We ran DFT-r2SCAN on MgSb₂O₄ (space group P4₂/mbc) and found that its fixed-lattice dE_VBM/dT at 300 K is 0.24 meV/K, its fixed-lattice zero-point renormalisation of the valence band edge is 164 meV and its valence band edge shift at 300 K (fixed lattice) is 208 meV.
When Ca3LaRhO6 (space group R-3c) is calculated with DFT-r2SCAN, the mean Ca on-site force constant is 101 N/m, the mean La on-site force constant is 252 N/m, the mean Rh on-site force constant is 503 N/m and the mean O on-site force constant is 146 N/m.
We ran r²SCAN+rVV10 on Bi₂GeTe₄ (space group R3̄m) and found that its % change in a per 1% change in cell volume is 0.20 and its percentage lattice strain Δc/c at 1% volume dilatation is 0.60.
We ran DFT-r2SCAN on Ba2Zn2SbAsF2 (space group P4mm) (at 300 K) (remark: These force constants put the top of the spectrum at 286 cm⁻¹, where frozen waves give 309, so the fit is doubtful) and found that its a-axis κ_ph within one 100 nm crystallite is 2.6 W/(m·K), its κ_L along b in a single 100 nm grain is 2.6 W/(m·K) and its lattice thermal conductivity along the c axis within a single 100 nm grain is 1.4 W/(m·K).
We ran r²SCAN+rVV10 on CsFe₂Se₃ (space group Cmcm) and found that its hull distance is 0.0 meV atom⁻¹, its E_coh per atom is 3.94 eV atom⁻¹ and its ρ_calc is 4.85 g/cm3.
When mobile electrons in AgBiSCl₂ (space group Cmcm) is calculated with r²SCAN + SOC (remark: The undoped crystal's own electrons and holes change the coefficient by 10 μV/K or more up to 10¹⁸ per cm³ at 900 K, and the second set's often at heavier doping and lower temperature too. Those values hang on the gap, and on giving electrons and holes the same relaxation time. r2SCAN usually makes a gap too narrow. HSE06 gives these bands a gap of 1.55 eV), the maximum PF/τ at 300 K is 6.9 ×10¹⁰ W/(m K² s), the maximum PF/τ at 600 K is 14 ×10¹⁰ W/(m K² s) and the maximum PF/τ at 900 K is 20 ×10¹⁰ W/(m K² s).
When HP-KB3O5 (space group C2/c) (at 300 K) is calculated with DFT-r2SCAN, the lattice contribution to the thermal conductivity is 2.9 W/(m·K), the κ_lat without phonon-isotope scattering is 2.9 W/(m·K), the polycrystalline lattice thermal conductivity (100 nm grain size) is 2.6 W/(m·K), the lattice thermal diffusivity is 1.3 mm²/s, the constant-volume heat capacity is 2.15 MJ/(m³ K) and the anharmonic linewidth/frequency (heat-capacity-weighted, %) is 2.5.
When π-phase Mg₃FeAl₉Si₅ is calculated with DFT-r2SCAN, the energy below which phonons contribute half of the electrical resistivity at 77 K is 14 meV.